harmonic transition-state theory on rev-vdW-DF2 gives the reaction IrO(MeCp)* → IrO* + (MeCp)* on Ir(100) (remark: this method missed its lab check on barriers) a log10 of the site-normalized backward rate constant in s⁻¹ at unit coverages, 300 °C of -1.0.

harmonic transition-state theory on rev-vdW-DF2 gives the dissociation of adsorbed Si₂H₆ to adsorbed SiH₃SiH₂ and H on Ru(0001) with 2.5 preadsorbed acetylacetonate ligands per nm² (1.59 nm² cell, acac: acetylacetonate) (remark: this method missed its lab check on clean surfaces' barriers; an adsorbate has partly split) a log10 of the site-normalized backward rate constant in s⁻¹ at unit coverages, 300 °C of 12.7.

harmonic transition-state theory on RPBE//rev-vdW-DF2 predicts that Rh(CH₂CHCH₂)₂(CH₂CHCH)* dissociation into Rh(CH₂CHCH₂)₂* and CH₂CHCH* on Rh(100) (remark: the path may not begin at the reactant's pose) has a log10 of the site-normalized backward rate constant in s⁻¹ at unit coverages, 300 °C of 7.5.